Relaxed structures from a DFT study of Hf on Zn's site near the interface of amorphous HfO2 on amorphous InGaZn4O7

They can include metastable forms and reference structures, such as a clean host or a free molecule. Learned potentials proposed many of the starting structures, and made any amorphous part.

A periodic cell (Ga22Hf81In22O314Zn87, charge +2), relaxed in HSE06:
526
Lattice="11 11 0 -11 11 0 0 0 26.5684" pbc="T T T"
O -6.59 8.621 0.096
O 4.404 8.624 0.104
O -0.036 7.124 0.548
O 2.952 6.502 0.62
O 2.957 17.489 0.635
O -0.044 18.115 0.556
In 1.468 2.535 0.83
In 1.471 13.526 0.842
O -4.2 8.975 0.881
O 6.798 8.982 0.873
O -1.271 9.506 0.878
O -1.274 20.5 0.889
Zn 0.181 10.792 1.045
Zn 0.164 21.799 1.037
Zn -3.669 7.101 1.079
Zn -3.652 18.107 1.092
O -4.833 5.544 1.315
Zn 2.812 8.405 1.281
O -4.838 16.556 1.311
Zn -8.146 8.389 1.354
Zn -5.093 12.803 1.402
Zn 5.899 12.799 1.409
O 1.324 4.499 1.451
O -9.136 9.977 1.483
In -3.003 10.528 1.533
In 8.002 10.524 1.541
O -5.83 10.988 1.487
O 5.141 10.988 1.504
O 1.318 15.487 1.471
O 1.825 9.947 1.66
Zn 4.394 6.02 1.89
Zn 4.407 17.019 1.933
O -0.137 1.599 2.012
O -0.137 12.602 2.009
Zn -7.672 11.078 2.133
Zn -0.842 7.931 2.15
Zn 3.318 11.078 2.175
Zn -0.82 18.919 2.188
O -3.183 12.44 2.277
O 7.81 12.432 2.287
Zn -5.45 9.19 2.435
Zn 5.559 9.197 2.419
O -8.379 12.876 2.457
O 2.616 12.873 2.487
O -5.603 14.229 2.592
O 5.388 14.226 2.601
O -2.123 4.116 2.705
Zn -4.102 4.37 2.704
Ga -1.702 13.373 2.744
O -2.126 15.129 2.704
Zn -4.101 15.384 2.701
Ga -1.703 2.356 2.761
O -2.563 7.238 2.781
O -6.738 7.841 2.802
O 4.247 7.865 2.788
O -2.571 18.245 2.786
Zn 1.499 5.185 3.196
Zn 1.478 16.194 3.22
O 3.475 5.475 3.621
O -3.94 9.965 3.553
O 7.048 9.956 3.56
O 3.458 16.471 3.631
Zn 0.988 1.834 3.701
O 0.132 6.491 3.692
Zn 0.972 12.873 3.712
In -7.267 14.202 3.72
In 3.725 14.231 3.737
O 0.107 17.5 3.687
O -0.715 9.17 3.93
O -0.726 20.158 3.94
O 3.994 10.524 4.035
O -7.016 10.571 3.985
In -1.98 5.691 4.125
In -1.983 16.707 4.135
O 1.728 3.536 4.411
Ga 3.805 7.145 4.42
Zn -2.836 8.627 4.362
Zn 8.218 8.656 4.391
Zn -5.226 11.217 4.388
Zn 5.793 11.22 4.393
O 1.728 14.542 4.449
O -1.048 1.869 4.498
O -1.039 12.882 4.486
Ga 3.718 18.153 4.483
O -3.941 4.899 4.635
O -3.955 15.897 4.631
O 2.216 19.335 4.645
Zn 10.127 10.931 4.726
Zn -0.9 10.951 4.692
Ga 0.373 7.942 4.764
Ga 0.418 18.936 4.801
O 2.241 8.236 4.958
O -6.014 13.072 5.044
O 5.007 13.057 5.036
O -9.719 11.314 5.096
O 1.27 11.288 5.102
Ga -8.255 10.048 5.17
Ga 2.733 10.08 5.188
Zn -4.661 14.36 5.477
Zn 6.333 14.377 5.494
O -2.691 7.21 5.668
O -5.938 7.421 5.689
O -2.782 18.205 5.685
O 4.962 7.384 5.801
Zn 0.925 4.575 5.879
O -1.034 4.933 5.872
Zn 0.986 15.652 5.937
O -1.011 15.945 5.869
Zn -1.495 3.019 6.095
Zn -4.501 6.147 6.107
O 8.891 10.439 6.131
O -2.097 10.487 6.127
Zn -1.465 14.049 6.089
Zn -4.499 17.126 6.128
O 5.995 10.829 6.396
O -4.984 10.873 6.375
O 2.168 5.896 6.519
O 2.229 17.011 6.463
O 0.146 7.953 6.612
O 0.022 18.926 6.586
Ga 1.171 1.327 6.66
Ga 1.176 12.325 6.663
O -3.258 13.447 6.746
O 7.721 13.415 6.75
Zn -5.659 9.012 6.782
Zn 5.486 8.969 6.825
Zn -6.359 12.292 6.778
Zn 4.684 12.331 6.784
O 0.394 2.947 6.939
O 3.263 9.489 6.938
O -7.632 9.646 6.877
O 0.418 13.943 6.941
O -5.669 15.495 6.896
O 5.328 15.503 6.907
Ga -3.342 11.544 6.96
Ga 7.667 11.507 6.965
In -1.591 6.543 7.344
In -1.572 17.568 7.326
Hf 2.157 7.752 7.353
Zn -0.915 9.602 7.376
O 2.858 12.079 7.38
Zn -0.848 20.559 7.383
Zn 3.647 5.088 7.517
O -8.174 12.207 7.45
Zn 3.67 16.274 7.512
O 0.139 0.252 7.735
Zn 1.836 18.506 7.694
O 0.197 11.213 7.759
O -3.413 5.549 7.99
O -3.408 16.544 7.99
O -4.674 8.355 8.377
In -4.421 14.669 8.427
In 6.551 14.666 8.446
O 6.26 8.329 8.467
Ga -8.344 10.45 8.475
O -5.765 13.037 8.508
O 5.225 13.014 8.526
Ga 2.655 10.53 8.56
Zn 0.612 3.892 8.712
O -0.321 5.598 8.724
O 3.428 6.938 8.734
O -1.625 8.39 8.728
Zn 0.63 14.895 8.727
O -0.322 16.59 8.723
O 1.507 9.027 8.844
O 7.672 11.248 8.766
O -3.3 11.276 8.764
O -1.63 19.39 8.773
O 1.472 20.056 8.844
O 2.589 15.13 8.946
O 3.497 17.883 8.906
O 2.582 4.147 8.982
Zn -7.702 13.331 9.232
Zn 3.342 13.382 9.261
Ga 0.247 0.92 9.454
Zn -6.386 8.359 9.496
Ga 0.229 11.946 9.462
In -4.28 6.46 9.643
O -6.815 10.258 9.615
Zn -5.281 11.554 9.629
In -4.247 17.493 9.643
O 4.174 10.26 9.655
Zn 5.751 11.531 9.652
O -0.309 2.592 9.818
Zn 4.598 8.344 9.756
In -3.344 9.355 9.819
O 2.036 11.822 9.846
O -0.351 13.603 9.813
In 7.73 9.354 9.87
O -8.961 11.745 9.855
O 5.354 15.885 10.045
O -5.679 15.967 10.039
In -0.123 8.941 10.28
In -0.05 19.955 10.322
O -0.88 10.865 10.379
O 10.101 10.889 10.39
Zn -2.782 12.385 10.45
Zn 8.279 12.365 10.443
O 7.383 14.133 10.401
O -3.667 14.16 10.41
In 3.296 5.559 10.459
Ga -0.72 5.929 10.467
In 3.303 16.507 10.484
Ga -0.708 16.937 10.463
O -2.562 6.117 10.876
O -4.945 7.99 10.878
O -2.551 17.123 10.873
O 0.522 7.154 11.027
O 6.252 8.05 10.966
O 0.564 18.121 11.039
O -4.115 10.998 11.098
O 6.938 11.011 11.121
O -6.944 13.12 11.054
O 4.095 13.094 11.073
Zn -5.457 14.391 11.369
Zn 5.595 14.353 11.393
O 3.751 7.364 11.531
O -2.082 8.871 11.471
O -1.986 19.87 11.523
Zn -2.552 4.27 11.642
In -7.677 10.981 11.552
In 3.338 11.03 11.591
Zn -2.569 15.287 11.638
O -0.529 4.572 11.708
O -0.569 15.569 11.709
Zn -0.235 2.632 11.779
Zn -0.24 13.645 11.781
O -9.414 9.801 11.936
O 1.576 9.901 11.931
Zn 2.03 8.048 12.117
O 2.301 15.612 12.095
O 3.719 17.9 12.108
O 2.416 4.728 12.167
Zn -1.581 10.63 12.239
Zn 2.059 18.95 12.18
Zn 9.445 10.64 12.267
O -1.929 12.606 12.281
O 9.092 12.62 12.314
Zn -8.25 13.704 12.411
Zn 2.754 13.7 12.43
Zn -2.721 18.401 12.543
Zn -2.685 7.392 12.559
Ga -5.834 7.949 12.612
Ga 5.174 8.023 12.624
O -6.289 9.734 12.583
O 4.752 9.826 12.628
O 1.037 1.852 12.963
Zn -4.639 10.788 12.956
Zn 6.419 10.829 12.976
O 1.018 12.87 12.979
Zn 0.566 5.485 13.098
Zn 0.554 16.451 13.084
O -5.856 15.007 13.196
O 5.154 15.029 13.179
O -4.436 7.033 13.427
O 6.522 7.004 13.425
O -7.255 11.929 13.457
O 3.693 11.993 13.488
O -2.802 4.119 13.558
O -2.816 15.097 13.553
Zn 3.493 16.145 13.629
O 1.462 7.16 13.715
Zn -9.944 10.855 13.706
Zn 1.035 10.896 13.711
Zn 3.491 4.969 13.823
O -4.455 12.613 13.801
O 6.557 12.651 13.804
O 1.381 18.123 13.783
O -1.402 6.662 13.864
O -0.797 9.975 13.863
Ga -2.73 13.272 13.865
Ga 8.29 13.296 13.893
O -1.467 17.663 13.887
O -0.788 20.983 13.904
Zn -4.496 5.095 13.987
Zn -4.497 16.076 13.985
Zn -0.227 8.136 14.322
O -3.822 9.595 14.284
O 7.191 9.576 14.275
Zn -0.268 19.117 14.342
O 2.933 3.14 14.424
O 2.962 14.244 14.425
O -0.063 4.283 14.633
O 4.499 8.144 14.609
Zn -6.918 10.251 14.616
Zn 4.068 10.302 14.617
O -0.072 15.275 14.641
O -6.471 8.201 14.717
Hf -6.188 13.204 14.705
Hf 4.813 13.271 14.69
O -8.804 9.719 14.891
O 2.195 9.741 14.9
Hf 1.093 2.668 15
Hf 1.146 13.713 14.993
O -1.697 12.518 15.178
O 9.343 12.554 15.2
Hf -1.709 5.273 15.359
Hf 2.578 7.72 15.412
Hf -2.247 10.325 15.38
Hf 8.751 10.318 15.393
Hf -1.72 16.262 15.356
Hf 2.573 18.72 15.427
O 3.05 5.75 15.515
Hf 6.524 7.836 15.52
Hf -4.48 7.852 15.538
O 3.111 16.773 15.45
O -3.716 5.906 15.618
O -10.025 11.829 15.587
O 0.981 11.875 15.598
O -3.729 16.887 15.62
O -6.224 11.672 16.031
O 4.769 11.708 16.012
O -5.937 14.767 16.047
O 5.116 14.789 16.046
O 0.647 7.901 16.122
O -2.513 8.346 16.11
O -2.53 19.341 16.121
O -2.794 3.77 16.231
O -2.812 14.755 16.222
O 0.645 18.951 16.164
O 7.536 11.481 16.524
O -0.716 9.983 16.597
O -3.449 11.449 16.564
O -0.757 20.99 16.647
O 1.798 3.294 16.807
O 1.826 14.33 16.818
O 5.839 9.12 16.948
Hf -9.69 10.266 16.876
Hf 1.328 10.294 16.87
O -5.606 6.573 17.016
O 5.393 6.587 16.999
O -5.117 9.1 17.018
O -1.173 6.027 17.142
Hf 3.388 15.641 17.125
O -1.177 17.024 17.135
Hf 3.355 4.607 17.189
O -8.094 8.769 17.189
O 2.914 8.762 17.172
Hf -2.264 13.07 17.218
Hf 8.732 13.077 17.236
Hf -4.398 4.725 17.38
Hf -4.408 15.703 17.372
Hf -0.881 8.037 17.461
Hf -0.892 19.027 17.486
Hf -5.143 11.062 17.682
Hf 5.851 11.08 17.651
O -0.758 3.508 18.069
O -9.063 11.695 18.076
O 1.952 11.716 18.075
O -0.759 14.503 18.052
Hf -6.523 7.924 18.188
Hf 4.486 7.927 18.177
O -0.843 1.032 18.294
O -0.848 12.02 18.287
O -3.761 13.844 18.32
O 7.246 13.881 18.332
O 2.979 17.23 18.318
O 2.996 6.231 18.353
Hf 0.898 2.294 18.518
Hf 0.904 13.312 18.511
O -6.11 15.256 18.511
O 4.886 15.269 18.498
O 0.362 9.381 18.624
O -3.325 16.791 18.733
O 0.335 20.389 18.654
O -3.314 5.826 18.752
O -2.228 8.66 18.915
O -2.253 19.666 18.919
O -6.269 9.873 18.971
O 4.758 9.877 18.953
O -3.512 11.27 19.024
O 7.507 11.305 18.983
O 2.331 3.803 19.184
Hf -1.444 5.097 19.194
O -5.91 12.479 19.216
O 5.094 12.488 19.197
O 2.316 14.801 19.214
Hf -1.456 16.087 19.187
O 0.313 6.855 19.339
O 0.299 17.858 19.331
Hf -1.644 10.603 19.566
Hf 9.361 10.604 19.567
O -5.366 7.415 19.83
O 5.64 7.426 19.83
Hf 1.851 5.675 20.094
Hf -6.812 14.214 20.1
Hf 4.183 14.228 20.081
Hf 1.848 16.678 20.077
Hf -3.335 7.67 20.274
Hf 7.663 7.687 20.297
Hf -3.798 12.972 20.315
Hf 7.203 12.984 20.309
O -2.354 3.632 20.386
Hf 1.071 8.758 20.367
O -2.353 14.616 20.369
Hf 1.068 19.764 20.381
O 0.628 1.995 20.521
Hf 4.358 10.967 20.539
O 0.622 12.994 20.512
O 2.748 7.559 20.648
O -8.607 10.305 20.579
O 2.401 10.3 20.55
Hf -6.649 10.959 20.561
O 2.753 18.566 20.62
O -0.054 4.667 20.733
O -0.063 15.668 20.728
O -2.019 12.11 20.847
O 8.979 12.119 20.839
O -2.009 6.396 20.925
O -2.019 17.391 20.919
O -0.124 10.327 21.038
O -5.101 14.404 21.106
O 5.892 14.406 21.104
O -0.128 21.335 21.054
O 3.556 4.962 21.199
O -7.671 12.657 21.182
O 3.328 12.658 21.16
O 3.57 15.994 21.183
O -2.65 9.503 21.282
O 8.348 9.514 21.284
O -4.845 11.509 21.433
O 6.16 11.512 21.416
Hf -0.994 2.728 21.57
Hf -0.995 13.727 21.568
Hf -6.308 7.373 21.663
Hf 4.695 7.386 21.666
Hf -9.424 11.711 21.841
Hf 1.581 11.708 21.814
O -6.28 9.429 21.888
O 4.721 9.442 21.875
O -4.282 7.962 22.143
O -0.044 7.972 22.067
O -0.053 18.978 22.07
O 6.715 7.979 22.157
O 1.403 5.929 22.32
O 1.4 16.94 22.306
Hf -0.774 16.882 22.446
Hf -0.778 5.883 22.453
O 5.739 5.884 22.643
O -5.267 5.878 22.655
Hf -4.392 10.017 22.692
Hf 6.597 10.034 22.7
O -3.146 13.531 22.659
O 7.848 13.524 22.666
Hf -1.115 9.852 22.832
O -0.166 1.144 22.947
O -0.148 12.149 22.937
Hf -1.112 20.862 22.851
O 1.721 3.236 22.951
O -9.386 9.72 23.01
O 1.626 9.718 22.982
O 1.74 14.27 22.97
Hf -4.46 15.068 22.96
Hf 6.539 15.063 22.959
Hf 2.941 4.655 23.139
Hf 2.962 15.691 23.132
O -0.703 3.935 23.198
O -0.697 14.936 23.194
O -2.724 5.483 23.421
O 3.569 7.312 23.354
O -2.723 16.486 23.422
O 3.558 18.274 23.352
Hf 1.536 7.704 23.455
O -2.715 10.873 23.548
Hf 1.529 18.705 23.462
O 8.279 10.877 23.558
O -6.38 14.48 23.623
O 4.62 14.482 23.627
O -2.16 8.26 23.78
O -8.638 11.989 23.78
O 2.372 12 23.753
O -2.165 19.271 23.793
Hf -3.885 7.068 24.084
Hf -3.877 18.074 24.087
O -5.272 11.599 24.233
O 5.723 11.591 24.23
Hf 0.532 2.464 24.484
O -0.03 6.716 24.487
O -4.932 8.888 24.478
O 6.043 8.884 24.487
Hf 0.543 13.476 24.477
O -0.036 17.718 24.485
Hf -3.235 12.505 24.623
Hf 7.757 12.51 24.632
O -0.215 9.665 24.723
O -0.221 20.67 24.748
O 2.47 5.697 24.841
Hf -6.939 12.883 24.846
Hf 4.054 12.889 24.845
Zn -1.866 4.138 24.886
Hf 1.834 10.443 24.947
Zn -1.859 15.136 24.885
O 2.462 16.678 24.856
Hf -9.162 10.434 24.994
O -3.818 14.573 24.951
O 7.177 14.575 24.954
O -1.462 2.1 25.105
O -1.452 13.099 25.092
O -5.394 6.125 25.257
O 5.607 6.12 25.251
O 2.149 8.432 25.279
O 2.152 19.415 25.276
Hf -7.085 7.162 25.446
Hf 3.932 7.175 25.425
O 2.393 2.919 25.574
Hf -1.146 8.095 25.627
O 2.392 13.897 25.591
Hf -1.144 19.092 25.642
O -0.013 4.105 25.74
O -7.335 11.027 25.748
O 3.651 11.021 25.743
O -0.009 15.102 25.744
O -2.796 6.986 25.9
O -2.8 17.987 25.905
O 0.822 0.891 26.045
Hf -5.431 10.192 26.024
Hf 5.56 10.198 26.025
O 0.833 11.866 26.05
Zn -5.087 15.402 26.242
Zn 5.906 15.402 26.245
O -3.711 11.396 26.292
O 7.27 11.405 26.307
Hf 1.09 5.65 26.369
O -5.902 13.617 26.371
O 5.1 13.609 26.371
Hf 1.092 16.643 26.393
